crystal, space group, case, functional, remark, result, observed
Al₅Cu₃Pt₂, P4/mmm, +3.6% [110] uniaxial strain, LDA, -, electronic DOS in a window of about ±0.2 eV centered on the Fermi energy 0.277 states/eV per atom, -
Rb2CuNiCl6, P-3m1, -1% biaxial strain in the (0001) plane, r2SCAN, -, atomic volume 24.3 Å3/atom, -
HfNi₃P₄PdTi₂, Pm, -, LAK, doubtful: it includes the strain energy of another functional's geometry, formation enthalpy -0.90 eV per atom, -
ordered ZnSe₀.₂₅S₀.₂₅Te₀.₅, I4̄, -, SevenNet-l3i5 (machine-learned potential), without LO-TO splitting, highest Γ-point phonon frequency 265 1/cm, -
Lu₂SSe₂, Immm, -, r2SCAN, -, orientationally averaged effective hole mass (harmonic average) 0.381 mₑ, -
ordered Mg₀.₆Hg₀.₄S, I4̄m2, in the unit cell of Mg₃Hg₂Se₅, HSE06, -, electron effective mass 0.22 mₑ, -
AlCoPt, P6₃/mmc, -, r2SCAN, doubtful, atomic volume 13.1 Å3/atom, -
γ′-AlNi₃, Pm3̄m, -1.6% [111] uniaxial strain, PBEsol, -, a-axis lattice constant 3.509 Å; crystallographic density D_x 7.806 g/cm³; mean nearest-neighbour (NN) spacing 2.465 Å; shortest Ni–neighbor distance in the first coordination shell 2.465 Å; maximum first-shell Ni–neighbour separation r_max 2.497 Å; ⟨ε_⊥⟩ 0.362 %, "unstrained AlNi3 (L12, Pm-3m): density = 7.4 g/cm³; unstrained AlNi3 (Pm-3m): a = 3.56 Å"
Ca₂O₆RhZn, C2/m, -, LAK, -, maximum spin magnetic moment on a single atom 1.459 Bohr magnetons, -
ordered BiSn₀.₅Ge₀.₅SbTe₄, Pm, -, r²SCAN+rVV10, -, average Bi-site bond length (6 nearest neighbors) 3.159 Å, -
Bi₂FeO₆Ti, R3̄, (0001) plane strained biaxially by +3%, LAK, -, total magnetic moment per atom 0.40 μB per atom, -
Pt2AuSn4, R-3m, -, optB88-vdW, -, electronic DOS in a window of about ±0.2 eV centered on the Fermi energy 0.340 states/eV per atom, -